First-principles data

At the PBEsol level, manganese at the titanium position in TiNbGe (space group P4/nmm, No. 129) (1 in 8) shows an electronic density of states near the Fermi level (within about 0.4 eV) of 0.657 states/eV per atom.
At the optB88-vdW level, Cu3AgIn3Sn (space group Pmm2) (remark: doubtful) shows an electronic density of states near the Fermi level (within about 0.4 eV) of 0.299 states/eV per atom.
At the HSE06 level, CaAg2Zn9 (space group C2/m, No. 12) shows an electronic density of states near the Fermi level (within about 0.4 eV) of 0.185 states/eV per atom.
According to r²SCAN-L, silicon at the carbon position in Nb2GaC MAX phase (1 in 8) has an electronic density of states near the Fermi level (within about 0.4 eV) of 0.459 states/eV per atom.